Relaxed structures from a DFT study of As on In's site near the interface of HfO2 on In-terminated InAs(001)

They can include metastable forms and reference structures, such as a clean host or a free molecule. Learned potentials proposed many of the starting structures, and made any amorphous part.

A periodic cell (As41H2Hf42In47O95, charge +2), relaxed in r2SCAN:
227
Lattice="12.2171 0 0 0 12.2171 0 -0.5656 0.4822 28.2393" pbc="T T T"
In 5.949 9.499 0.048
In 11.811 3.134 0.308
As 1.744 10.838 0.34
In 8.671 6.802 0.427
In 9.256 11.932 0.388
In 2.69 6.59 0.754
As 7.232 4.942 1.611
As 10.628 7.974 1.662
As 3.734 1.15 1.774
As 10.404 1.612 1.813
As 1.19 4.712 1.784
As 4.438 8.14 1.85
As 7.285 10.98 1.784
As 2.168 11.646 2.554
In 8.814 3.29 3.197
In 8.944 9.426 3.214
In 2.809 3.125 3.273
In 11.934 6.306 3.283
In 5.826 6.42 3.33
In 5.694 0.306 3.352
In 12.064 0.379 3.518
In 3.109 9.465 3.717
As 4.298 4.79 4.749
As 7.358 1.775 4.794
As 10.376 4.787 4.777
As 1.306 7.852 4.793
As 7.473 7.877 4.804
As 10.487 10.908 4.797
As 1.301 1.895 5.065
As 4.604 10.973 5.198
In 8.935 0.227 6.324
In 5.853 3.325 6.341
In 2.808 6.305 6.35
In 8.922 6.322 6.36
In 12.002 9.365 6.361
In 2.839 0.255 6.486
In 11.915 3.381 6.469
In 6.079 9.318 6.552
As 10.451 1.723 7.892
As 4.366 1.819 7.943
As 7.376 4.827 7.889
As 4.381 7.799 7.89
As 10.481 7.825 7.881
As 1.333 10.847 7.906
As 1.272 4.883 7.968
As 7.56 10.912 8.013
In 5.878 0.213 9.402
In 8.942 3.295 9.364
In 2.879 9.322 9.45
In 11.989 12.362 9.39
In 2.81 3.322 9.466
In 5.86 6.314 9.481
In 11.988 6.403 9.528
In 9.04 9.304 9.527
As 7.44 1.754 10.842
As 1.261 1.716 10.889
As 4.429 10.839 10.949
As 10.4 4.837 10.956
As 4.295 4.864 11.034
As 7.417 7.804 11.027
As 10.668 10.743 11.015
As 1.337 7.887 11.072
In 8.947 12.295 12.193
In 5.97 3.332 12.347
In 2.815 12.38 12.348
In 11.913 3.23 12.38
In 8.917 6.303 12.617
In 5.952 9.361 12.593
In 2.775 6.357 12.663
In -0.003 9.391 12.805
As 4.479 1.68 13.674
As 10.229 1.711 13.739
As 7.713 10.824 13.934
As 1.24 4.6 14.03
As 7.34 4.711 14.145
As 10.58 7.675 14.181
As 4.296 7.968 14.179
As 1.537 11.094 14.247
In 5.98 12.357 15.122
In 3.081 3.167 15.248
In 11.826 0.435 15.302
In 8.526 2.739 15.499
In 11.524 5.55 15.519
In 5.58 6.101 15.492
In 9.387 9.475 15.676
In 3.242 9.72 15.948
O 11.078 10.795 16.03
O 10.087 4.137 16.144
O 3.914 4.903 16.095
O 5.152 10.806 16.241
O 6.683 1.698 16.443
O 2.791 1.722 16.659
O -0.111 1.996 16.79
H 8.254 9.315 16.964
O 9.441 1.688 17.171
O 1.59 9.244 17.302
O 8.449 6.516 17.634
O 10.924 8.336 17.6
O 11.81 5.338 17.707
O 5.622 6.339 17.654
Hf -0.253 10.093 17.712
Hf 10.735 3.207 17.822
O 4.139 9.025 17.834
Hf 1.481 1.676 18.037
Hf 3.883 5.297 18.095
Hf 5.68 10.347 18.187
Hf 5.836 1.8 18.265
O 0.823 11.926 18.283
O 4.725 3.373 18.359
Hf 10.255 6.692 18.485
O 7.533 11.383 18.505
O 4.907 12.269 18.515
O 2.307 3.914 18.594
O 10.128 10.884 18.6
O 2.306 6.535 18.732
Hf 9.082 0.483 18.767
Hf 7.102 6.797 18.971
O 6.924 8.865 18.98
Hf 2.585 8.664 19.086
O 7.556 2.013 19.247
O 0.13 3.065 19.218
O 9.75 4.574 19.155
Hf 0.785 5.139 19.459
O 10.033 2.1 19.641
O 2.6 1.292 19.717
O 0.497 9.592 19.653
Hf 8.648 9.943 19.687
O 2.92 10.577 19.773
O 9.012 7.725 19.867
O 11.768 6.839 19.959
O 4.375 5.137 20.09
O 7.233 5.062 20.084
Hf 3.51 3.221 20.248
Hf 8.477 3.477 20.296
O 4.316 7.923 20.263
O 5.354 10.427 20.268
O 5.07 1.872 20.442
Hf 1.237 11.497 20.382
Hf 4.251 12.103 20.475
O 11.74 12.517 20.548
O 8.976 11.819 20.718
O 2.163 4.885 21.047
Hf 11.555 2.347 21.102
O 1.825 7.823 21.173
Hf -0.064 8.392 21.225
O 10.208 9.501 21.181
O -0.277 4.528 21.384
Hf 3.456 6.504 21.472
O 6.855 7.295 21.496
Hf 5.599 8.899 21.558
O 7.661 9.744 21.739
O 2.653 12.162 21.848
O 1.206 2.509 21.918
O 5.821 12.304 21.917
O 9.722 3.223 21.982
O 6.984 3.258 22.022
Hf 8.863 7.942 21.994
Hf 10.541 11.483 22.027
O 8.851 5.833 22.073
O 0.39 10.443 22.114
O 3.752 2.856 22.315
Hf 6.867 5.287 22.257
Hf 5.54 1.931 22.577
O 4.967 5.543 22.563
O 10.851 7.39 22.589
O 11.138 1.13 22.681
Hf 10.562 5.078 22.768
Hf 1.425 4.452 22.923
O 4.261 8 22.884
Hf 7.152 11.366 23.191
Hf 2.346 1.424 23.254
O 5.565 10.098 23.323
O 2.748 5.846 23.437
O 9.021 12.227 23.419
Hf 9.757 1.95 23.899
O 0.078 5.632 23.855
O 10.765 10.469 23.893
O 8.67 8.05 23.998
O 6.693 1.045 24.09
O 11.117 3.467 24.115
O 4.068 0.949 24.175
O 6.808 5.4 24.329
Hf 0.675 10.533 24.251
O 0.976 12.595 24.302
O 1.965 3.194 24.383
Hf 4.602 6.178 24.47
O 9.831 5.687 24.64
O 0.434 8.506 24.609
Hf 10.657 7.767 24.715
Hf 4.249 9.277 24.657
O 2.685 10.537 24.71
O 8.344 3.023 24.847
O 7.812 10.486 25.004
O 5.8 7.849 25.14
O 3.256 7.632 25.343
O 10.574 0.988 25.468
Hf 9.707 11.236 25.584
Hf 11.566 4.744 25.697
Hf 7.561 8.537 25.721
O 4.218 4.72 25.805
Hf 8.232 4.875 25.775
Hf 6.905 1.802 25.952
Hf 1.374 7.261 25.993
O 9.921 9.083 26.087
O -0.146 11.042 26.054
Hf 3.738 12.254 26.062
Hf 0.278 0.98 26.185
O 1.327 5.245 26.244
O 11.524 6.759 26.198
O 2.325 1.498 26.34
O 4.859 10.421 26.281
Hf 2.458 3.567 26.407
O 8.205 0.56 26.604
O 8.131 6.721 26.615
O 5.226 1.105 26.742
O 0.187 3.037 26.763
O 6.877 3.682 26.857
O 9.994 4.393 26.97
H 2.965 6.567 27.511
O 0.968 8.325 27.608
O 9.945 11.138 27.631
O 7.069 8.882 27.677
O 2.68 11.38 27.693
In 5.201 4.488 27.829
In 11.373 9.548 27.777
O 0.318 0.571 28.115
O 3.377 3.696 28.143

A periodic cell (As41H2Hf42In47O95, charge +1, net moment 1 μB), relaxed in r2SCAN:
227
Lattice="12.2171 0 0 0 12.2171 0 -0.5656 0.4822 28.2393" pbc="T T T"
O 0.514 0.482 0.008
In 5.838 9.516 0.005
In 5.899 3.246 0.231
In 11.815 2.9 0.256
In 8.662 6.844 0.42
In 9.204 11.944 0.424
In 2.725 6.498 0.751
As 0.923 11.384 1.162
As 3.35 11.521 1.351
As 10.681 7.944 1.642
As 1.178 4.621 1.712
As 7.393 4.892 1.719
As 4.574 7.938 1.817
As 7.323 10.83 1.815
As 4.532 1.57 1.866
As 10.291 1.637 1.879
In 2.898 3.197 3.189
In 11.988 6.263 3.25
In 9.027 9.339 3.23
In 8.886 3.365 3.317
In 3.062 9.484 3.319
In 12.025 0.246 3.374
In 5.939 6.321 3.396
In 6.023 0.21 3.513
As 1.377 7.859 4.689
As 1.406 1.73 4.836
As 4.348 4.758 4.799
As 10.503 4.781 4.845
As 7.531 7.842 4.845
As 10.515 10.862 4.82
As 7.521 1.792 4.943
As 4.515 10.884 5.019
In 2.84 6.331 6.314
In 12.075 9.312 6.311
In 2.886 0.186 6.413
In 9.039 0.184 6.406
In 5.883 3.278 6.39
In 12.077 3.254 6.358
In 8.993 6.298 6.397
In 6.033 9.319 6.468
As 10.583 1.706 7.896
As 4.367 1.754 7.929
As 1.331 4.828 7.908
As 7.423 4.803 7.904
As 4.414 7.787 7.884
As 10.548 7.817 7.886
As 1.379 10.815 7.881
As 7.546 10.867 7.978
In 9.017 3.267 9.341
In 5.903 0.179 9.394
In 2.912 9.304 9.444
In -0.154 12.323 9.402
In 2.845 3.295 9.451
In -0.18 6.341 9.491
In 5.9 6.302 9.474
In 9.055 9.282 9.498
As 7.479 1.736 10.809
As 1.305 1.7 10.903
As 4.325 4.846 11.018
As 10.439 4.819 10.953
As 7.446 7.794 11.027
As 10.683 10.723 10.997
As 4.452 10.82 10.957
As 1.365 7.851 11.051
In 8.97 12.279 12.184
In 6.007 3.316 12.323
In 11.942 3.212 12.384
In 2.851 12.366 12.364
In 8.943 6.287 12.608
In 5.979 9.35 12.599
In 2.806 6.341 12.658
In 0.011 9.363 12.78
As 4.514 1.678 13.673
As 10.239 1.704 13.735
As 7.741 10.815 13.934
As 1.254 4.598 14.031
As 7.353 4.704 14.136
As 10.593 7.669 14.177
As 4.313 7.962 14.183
As 1.538 11.078 14.24
In 6.009 12.352 15.123
In 3.098 3.16 15.24
In 11.831 0.43 15.305
In 8.529 2.733 15.495
In 11.53 5.55 15.522
In 5.599 6.098 15.5
In 9.404 9.451 15.701
In 3.241 9.725 15.948
O 11.076 10.798 16.035
O 10.084 4.14 16.134
O 3.925 4.902 16.08
O 5.16 10.812 16.236
O 6.684 1.699 16.448
O 2.748 1.708 16.627
O -0.136 1.997 16.79
H 8.211 9.313 16.938
O 9.424 1.699 17.18
O 1.575 9.251 17.308
O 10.9 8.348 17.588
O 11.791 5.363 17.702
O 5.617 6.336 17.661
O 8.431 6.537 17.658
Hf -0.264 10.107 17.726
Hf 10.715 3.219 17.824
O 4.133 9.043 17.823
Hf 1.462 1.687 18.029
Hf 3.873 5.289 18.085
Hf 5.677 10.361 18.188
Hf 5.833 1.808 18.27
O 4.698 3.361 18.329
O 0.796 11.936 18.287
Hf 10.239 6.715 18.505
O 7.525 11.398 18.518
O 4.899 12.282 18.51
O 2.282 3.912 18.566
O 10.114 10.889 18.607
O 2.297 6.535 18.716
Hf 9.075 0.492 18.783
Hf 7.081 6.813 18.997
O 6.914 8.884 19.001
Hf 2.577 8.673 19.083
O 0.109 3.084 19.21
O 9.738 4.586 19.154
O 7.545 2.025 19.264
Hf 0.768 5.154 19.447
O 10.023 2.114 19.644
O 2.592 1.286 19.697
O 0.467 9.608 19.667
Hf 8.637 9.961 19.718
O 2.903 10.584 19.765
O 9.014 7.763 19.883
O 11.755 6.852 19.976
O 4.355 5.116 20.07
O 7.229 5.084 20.099
Hf 3.465 3.219 20.247
O 4.333 7.914 20.217
Hf 8.459 3.497 20.309
O 5.34 10.449 20.264
O 5.044 1.894 20.446
Hf 1.22 11.498 20.394
Hf 4.233 12.12 20.472
O 11.729 12.523 20.569
O 8.982 11.844 20.729
O 2.136 4.892 21.011
Hf 11.532 2.372 21.1
O 1.828 7.851 21.128
O 10.209 9.53 21.223
Hf -0.066 8.412 21.256
O -0.295 4.532 21.398
Hf 3.443 6.509 21.432
O 6.867 7.32 21.51
Hf 5.591 8.908 21.535
O 7.66 9.774 21.734
O 1.216 2.508 21.846
O 2.64 12.161 21.844
O 5.789 12.336 21.923
O 9.701 3.244 21.985
O 6.959 3.284 22.035
Hf 8.868 7.971 22.025
O 8.859 5.87 22.078
Hf 10.548 11.511 22.061
O 0.394 10.443 22.15
O 3.715 2.892 22.314
Hf 6.884 5.311 22.311
O 4.981 5.609 22.525
Hf 5.505 1.968 22.587
O 10.854 7.431 22.636
O 11.141 1.168 22.693
Hf 10.549 5.096 22.8
O 4.209 8.06 22.82
Hf 1.405 4.451 22.902
Hf 2.301 1.434 23.239
Hf 7.131 11.398 23.18
O 2.719 5.868 23.343
O 5.566 10.105 23.295
O 9 12.26 23.407
O 0.07 5.631 23.849
Hf 9.772 1.96 23.935
O 8.658 8.088 24.019
O 10.803 10.597 23.977
O 6.667 1.071 24.092
O 11.083 3.494 24.122
O 4.044 1.002 24.168
O 6.822 5.394 24.349
Hf 0.681 10.563 24.327
O 0.962 12.615 24.325
O 1.829 3.138 24.353
Hf 4.531 6.131 24.444
Hf 4.23 9.268 24.607
O 9.822 5.711 24.676
O 0.4 8.548 24.675
Hf 10.633 7.784 24.787
O 2.692 10.569 24.767
O 8.344 3.056 24.865
O 7.788 10.515 24.996
O 5.756 7.845 25.119
O 3.204 7.629 25.282
O 4.12 4.507 25.413
O 10.595 0.975 25.479
Hf 9.638 11.25 25.625
Hf 11.58 4.758 25.709
Hf 7.488 8.561 25.716
Hf 6.944 1.865 25.934
Hf 8.22 4.892 25.854
Hf 3.848 12.303 26.045
Hf 1.358 7.311 26.081
O 9.935 9.152 26.101
O 1.357 5.27 26.189
O 4.951 10.46 26.159
O 0.029 11.09 26.227
Hf 0.303 0.986 26.25
Hf 2.543 3.628 26.322
O 11.535 6.767 26.25
O 2.348 1.423 26.474
O 8.182 0.571 26.617
O 8.146 6.775 26.606
O 5.228 1.276 26.737
O 0.188 3.059 26.692
O 6.876 3.683 26.95
O 9.994 4.362 26.973
H 2.858 6.687 27.397
O 0.977 8.42 27.697
O 7.025 8.905 27.669
O 9.924 11.182 27.654
In 11.487 9.724 27.868
O 3.385 4.086 28.001
O 3.444 11.445 28.031

A periodic cell (As41H2Hf42In47O95), relaxed in r2SCAN:
227
Lattice="12.2171 0 0 0 12.2171 0 -0.5656 0.4822 28.2393" pbc="T T T"
In 5.993 9.641 0.011
In 11.818 2.825 0.243
In 5.91 3.27 0.206
In 9.87 12.182 0.31
In 8.721 6.853 0.415
In 2.808 6.538 0.781
As 3.755 11.567 1.404
As 10.722 7.994 1.645
As 7.605 11.071 1.624
As 1.194 4.658 1.673
As 7.354 4.945 1.732
As 4.564 1.66 1.928
As 4.537 8.123 1.856
As 1.368 10.984 1.876
As 10.324 1.816 2.096
In 2.86 3.271 3.209
In 11.948 6.244 3.22
In 9.02 9.424 3.16
In 6.124 0.158 3.428
In 12.048 0.307 3.44
In 8.767 3.443 3.43
In 5.888 6.43 3.369
In 2.843 9.388 3.475
As 4.359 4.803 4.805
As 1.283 7.741 4.827
As 7.53 7.915 4.812
As 10.507 10.887 4.838
As 1.427 1.791 4.892
As 10.472 4.824 4.887
As 4.472 10.908 4.938
As 7.457 1.781 4.998
In 12.027 9.332 6.349
In 2.915 0.212 6.413
In 9.027 0.195 6.42
In 5.845 3.3 6.415
In 12.048 3.282 6.379
In 2.841 6.291 6.384
In 8.963 6.37 6.394
In 5.984 9.355 6.419
As 10.566 1.718 7.915
As 7.412 4.835 7.9
As 4.407 7.812 7.891
As 10.512 7.843 7.931
As 1.382 10.836 7.875
As 4.349 1.776 7.969
As 1.304 4.822 7.962
As 7.503 10.877 7.971
In 8.996 3.29 9.34
In 5.892 0.193 9.408
In 2.898 9.321 9.447
In -0.16 12.329 9.401
In 2.816 3.293 9.493
In 5.888 6.321 9.477
In 12.014 6.362 9.514
In 9.006 9.307 9.514
As 7.47 1.752 10.817
As 1.282 1.693 10.931
As 10.42 4.826 10.966
As 4.313 4.861 11.026
As 7.422 7.804 11.048
As 10.663 10.737 10.998
As 4.442 10.83 10.968
As 1.354 7.868 11.062
In 8.949 12.285 12.194
In 5.993 3.327 12.329
In 11.92 3.216 12.396
In 2.843 12.368 12.381
In 8.924 6.292 12.617
In 5.966 9.367 12.619
In 2.795 6.351 12.666
In -0.01 9.376 12.782
As 4.511 1.681 13.682
As 10.222 1.706 13.744
As 1.248 4.596 14.032
As 7.745 10.81 13.953
As 7.342 4.706 14.145
As 10.586 7.662 14.177
As 4.301 7.97 14.19
As 1.523 11.081 14.247
In 6.009 12.351 15.129
In 3.091 3.158 15.249
In 11.814 0.43 15.312
In 8.513 2.727 15.506
In 11.521 5.539 15.519
In 5.591 6.105 15.502
In 9.42 9.413 15.747
In 3.227 9.73 15.952
O 11.073 10.792 16.036
O 10.071 4.134 16.134
O 3.914 4.908 16.071
O 5.148 10.815 16.235
O 6.682 1.7 16.453
O 2.734 1.698 16.623
O -0.14 1.997 16.785
H 8.174 9.303 16.933
O 9.423 1.685 17.178
O 1.561 9.245 17.306
O 8.42 6.52 17.649
O 10.881 8.344 17.56
O 11.785 5.355 17.691
O 5.605 6.341 17.655
Hf -0.267 10.11 17.733
Hf 10.708 3.212 17.825
O 4.118 9.047 17.818
Hf 1.453 1.676 18.031
Hf 3.858 5.293 18.079
Hf 5.662 10.361 18.191
Hf 5.83 1.81 18.283
O 4.695 3.363 18.316
O 0.787 11.928 18.283
Hf 10.229 6.705 18.489
O 7.516 11.392 18.519
O 4.891 12.285 18.507
O 2.275 3.915 18.553
O 10.102 10.873 18.598
O 2.282 6.536 18.701
Hf 9.072 0.481 18.789
Hf 7.071 6.798 18.998
O 6.893 8.878 19
O 9.737 4.582 19.149
Hf 2.564 8.669 19.085
O 0.106 3.074 19.204
O 7.548 2.018 19.269
Hf 0.757 5.147 19.444
O 10.019 2.111 19.635
O 2.593 1.298 19.692
O 0.455 9.596 19.67
Hf 8.62 9.951 19.717
O 9.005 7.759 19.849
O 2.887 10.588 19.755
O 11.744 6.851 19.962
O 4.353 5.123 20.058
O 7.213 5.057 20.073
Hf 3.471 3.218 20.237
O 4.316 7.915 20.197
Hf 8.457 3.495 20.316
O 5.323 10.454 20.26
O 5.046 1.895 20.436
Hf 1.205 11.478 20.419
Hf 4.217 12.127 20.472
O 11.716 12.502 20.553
O 8.988 11.829 20.724
O 2.131 4.89 20.993
Hf 11.521 2.355 21.095
O 1.822 7.843 21.118
O 10.203 9.509 21.222
Hf -0.073 8.398 21.265
O -0.308 4.524 21.388
Hf 3.445 6.507 21.426
O 6.856 7.289 21.459
Hf 5.588 8.895 21.513
O 7.65 9.751 21.707
O 1.195 2.499 21.85
O 2.624 12.161 21.84
O 5.766 12.344 21.925
O 9.705 3.215 21.985
O 6.951 3.274 22.039
O 8.863 5.823 22.029
Hf 8.861 7.931 21.993
Hf 10.547 11.478 22.074
O 0.38 10.433 22.159
O 3.704 2.897 22.288
Hf 6.877 5.295 22.319
O 4.974 5.595 22.531
Hf 5.485 1.965 22.612
O 10.846 7.412 22.63
O 11.133 1.137 22.672
Hf 10.537 5.055 22.81
O 4.211 8.046 22.799
Hf 1.404 4.449 22.885
Hf 7.109 11.389 23.17
Hf 2.267 1.432 23.252
O 2.7 5.88 23.322
O 5.544 10.098 23.254
O 8.995 12.202 23.393
O 0.06 5.604 23.835
O 8.585 7.998 23.948
Hf 9.798 1.903 23.958
O 10.818 10.564 24.032
O 4.037 1.041 24.146
O 6.665 1.039 24.108
O 11.075 3.464 24.144
O 0.927 0.416 24.327
O 1.861 3.159 24.333
O 6.866 5.341 24.338
Hf 4.488 6.141 24.441
Hf 0.706 10.593 24.386
Hf 4.251 9.266 24.607
O 9.823 5.699 24.678
O 0.379 8.566 24.706
O 2.725 10.595 24.716
Hf 10.607 7.776 24.776
O 8.357 2.986 24.883
O 7.7 10.491 24.975
O 5.74 7.811 25.095
O 3.169 7.655 25.262
O 10.624 0.852 25.419
O 4.115 4.527 25.419
Hf 9.566 11.14 25.618
Hf 11.613 4.768 25.713
Hf 7.51 8.504 25.703
Hf 8.232 4.841 25.848
Hf 6.998 1.785 25.972
O 9.681 9.053 25.985
Hf 3.827 12.309 26.02
Hf 1.344 7.357 26.116
O 1.387 5.329 26.168
O 11.527 6.778 26.249
O 4.943 10.457 26.156
Hf 2.514 3.63 26.324
O 0.266 11.099 26.345
Hf 0.246 0.992 26.361
O 2.321 1.419 26.492
O 8.29 0.513 26.64
O 8.103 6.696 26.631
O 5.245 1.249 26.703
O 0.315 3.126 26.67
O 6.907 3.614 26.969
O 10.025 4.301 26.954
H 2.905 6.706 27.415
O 10.03 10.98 27.607
O 7.026 8.859 27.652
O 1.03 8.448 27.756
O 3.39 4.069 27.994
O 3.485 11.561 27.983
O 11.438 1.164 28.055
In -0.378 9.997 28.153

A periodic cell (As41H2Hf42In47O95, charge +2), relaxed in HSE06:
227
Lattice="12.2171 0 0 0 12.2171 0 -0.5656 0.4822 28.2393" pbc="T T T"
In 5.918 9.48 0.025
O 1.397 0.56 0.053
In 5.899 3.284 0.157
In 11.81 3.106 0.263
In 8.698 6.805 0.4
In 9.31 11.903 0.425
In 2.731 6.548 0.759
As 2.784 12.12 0.826
As 10.682 7.966 1.637
As 7.409 4.822 1.717
As 4.374 1.532 1.843
As 10.454 1.579 1.827
As 1.178 4.693 1.754
As 7.374 10.819 1.784
As 4.55 7.996 1.856
As 1.352 10.62 2.058
In 2.791 3.184 3.249
In 8.899 3.225 3.286
In 11.901 6.258 3.276
In 9.007 9.273 3.253
In 5.893 0.062 3.421
In 12.04 0.143 3.422
In 5.922 6.28 3.359
In 2.992 9.226 3.582
As 7.407 1.685 4.834
As 4.33 4.72 4.778
As 10.44 4.712 4.83
As 7.487 7.791 4.84
As 10.458 10.817 4.846
As 1.346 1.694 4.875
As 1.288 7.69 4.857
As 4.439 10.829 5.033
In 8.943 0.142 6.38
In 2.843 0.171 6.445
In 5.865 3.222 6.354
In 12.004 3.216 6.38
In 2.822 6.198 6.401
In 8.947 6.242 6.391
In 12.013 9.284 6.37
In 5.993 9.264 6.469
As 4.355 1.723 7.924
As 10.497 1.655 7.877
As 7.381 4.749 7.887
As 4.377 7.74 7.89
As 10.49 7.76 7.897
As 1.342 10.788 7.893
As 1.278 4.737 7.951
As 7.491 10.82 7.971
In 8.974 3.234 9.345
In 2.881 9.272 9.447
In 12.006 12.298 9.394
In 5.873 12.359 9.4
In 2.823 3.233 9.477
In 5.873 6.258 9.471
In 12 6.303 9.501
In 9.009 9.245 9.501
As 7.446 1.702 10.808
As 1.262 1.653 10.901
As 4.298 4.813 11.014
As 10.402 4.783 10.951
As 1.331 7.824 11.037
As 7.41 7.755 11.023
As 10.64 10.692 10.984
As 4.419 10.79 10.952
In 8.947 12.261 12.182
In 5.981 3.285 12.321
In 11.919 3.189 12.379
In 2.819 12.333 12.364
In 2.785 6.33 12.643
In 8.92 6.266 12.606
In 5.95 9.322 12.588
In -0.017 9.34 12.764
As 4.477 1.66 13.661
As 10.224 1.681 13.729
As 7.695 10.809 13.915
As 1.234 4.593 14.004
As 7.334 4.679 14.12
As 10.567 7.663 14.165
As 4.291 7.946 14.173
As 1.511 11.046 14.229
In 5.981 12.357 15.121
In 3.081 3.169 15.218
In 11.826 0.425 15.297
In 8.536 2.734 15.489
In 11.525 5.553 15.502
In 5.585 6.08 15.476
In 9.392 9.489 15.653
In 3.238 9.722 15.948
O 11.065 10.808 16.037
O 10.098 4.138 16.108
O 3.92 4.894 16.066
O 5.138 10.825 16.235
O 6.673 1.692 16.436
O 2.717 1.736 16.604
O -0.153 1.976 16.792
H 8.25 9.329 16.928
O 9.404 1.729 17.19
O 1.581 9.286 17.314
O 5.628 6.335 17.631
O 8.449 6.556 17.646
O 10.924 8.365 17.599
O 11.791 5.385 17.682
Hf -0.27 10.122 17.73
Hf 10.715 3.235 17.812
O 4.13 9.064 17.824
Hf 1.457 1.703 18.022
Hf 3.879 5.299 18.07
Hf 5.675 10.375 18.186
Hf 5.843 1.822 18.267
O 4.702 3.372 18.334
O 0.8 11.956 18.308
Hf 10.25 6.735 18.494
O 7.532 11.413 18.532
O 4.912 12.298 18.514
O 2.288 3.934 18.559
O 10.116 10.916 18.619
O 2.309 6.556 18.703
Hf 9.075 0.516 18.795
Hf 7.09 6.832 18.967
O 6.926 8.901 18.967
O 9.745 4.596 19.136
Hf 2.577 8.699 19.085
O 0.111 3.105 19.198
O 7.553 2.043 19.264
Hf 0.779 5.177 19.424
O 10.031 2.132 19.643
O 2.599 1.31 19.685
O 0.472 9.636 19.674
Hf 8.638 9.983 19.712
O 2.909 10.604 19.786
O 9.019 7.792 19.866
O 11.761 6.868 19.971
O 4.357 5.142 20.055
O 7.244 5.106 20.082
Hf 3.48 3.238 20.229
O 4.33 7.95 20.23
Hf 8.475 3.515 20.305
O 5.348 10.464 20.262
O 5.049 1.904 20.44
Hf 1.227 11.529 20.392
Hf 4.241 12.137 20.47
O 11.728 12.538 20.589
O 8.992 11.859 20.752
O 2.141 4.919 20.988
Hf 11.535 2.393 21.097
O 1.829 7.872 21.116
Hf -0.063 8.432 21.245
O 10.211 9.549 21.238
O -0.292 4.555 21.395
Hf 3.446 6.53 21.416
O 6.867 7.34 21.479
Hf 5.595 8.931 21.541
O 7.659 9.782 21.726
O 2.639 12.213 21.841
O 1.215 2.541 21.852
O 5.816 12.354 21.912
O 6.968 3.312 22.017
O 9.721 3.263 21.978
Hf 8.87 7.976 21.998
O 8.864 5.881 22.056
Hf 10.57 11.521 22.072
O 0.396 10.468 22.168
O 3.73 2.912 22.294
Hf 6.881 5.335 22.265
O 4.984 5.641 22.514
Hf 5.523 1.98 22.576
O 10.853 7.461 22.639
O 11.151 1.184 22.699
Hf 10.545 5.107 22.793
O 4.229 8.078 22.845
Hf 1.396 4.502 22.868
Hf 2.328 1.496 23.232
Hf 7.154 11.412 23.157
O 2.719 5.911 23.321
O 5.573 10.14 23.304
O 9.039 12.24 23.466
O 0.06 5.656 23.838
Hf 9.846 1.939 23.999
O 8.629 8.071 23.981
O 10.854 10.625 24.041
O 4.1 1.047 24.112
O 6.705 1.086 24.081
O 11.09 3.517 24.129
O 1.833 3.217 24.324
O 6.844 5.401 24.317
Hf 0.726 10.607 24.348
O 0.988 0.454 24.351
Hf 4.535 6.208 24.41
Hf 4.255 9.293 24.624
O 9.822 5.73 24.67
O 0.398 8.604 24.706
O 2.749 10.638 24.717
Hf 10.617 7.831 24.777
O 8.394 3.028 24.904
O 7.745 10.539 24.998
O 5.763 7.88 25.124
O 3.188 7.678 25.287
O 4.151 4.601 25.425
O 10.667 0.953 25.535
Hf 9.626 11.218 25.629
Hf 11.573 4.796 25.694
Hf 7.543 8.571 25.707
Hf 8.201 4.902 25.804
Hf 6.998 1.821 25.937
O 9.752 9.148 26.037
Hf 3.865 12.345 25.985
Hf 1.34 7.359 26.088
O 1.334 5.316 26.195
O 11.53 6.813 26.227
Hf 0.406 1.029 26.259
O 2.449 1.577 26.283
Hf 2.578 3.719 26.262
O 4.869 10.464 26.274
O 0.231 11.138 26.311
O 8.235 0.517 26.645
O 8.118 6.749 26.611
O 5.285 1.235 26.73
O 0.132 3.075 26.721
O 6.871 3.654 26.92
O 9.997 4.448 26.993
H 2.863 6.69 27.418
O 0.998 8.451 27.731
O 7.043 8.866 27.68
O 10.117 11.209 27.666
O 3.149 11.719 27.936
O 3.39 4.057 28
In -0.426 9.988 28.089
